r2SCAN ΔSCF run on zinc-blende GaP (F-43m), Mg on Ga's site next to Si on Ga's site, charge 0, atom: P with 1 Si at 2.24 Å, 2 Ga at 2.37 Å and 1 Mg at 2.50 Å, 2.2 Å from the defect (remark: such values missed their lab check, which had only other elements; one k-point can split like atoms by about 0.3 eV) finished: P 2p binding energy shift with respect to the pristine bulk = -0.05 eV, initial-state P 2p binding-energy shift with respect to the pristine crystal = -0.17 eV, final-state contribution to the P 2p core-level shift relative to the perfect crystal = 0.12 eV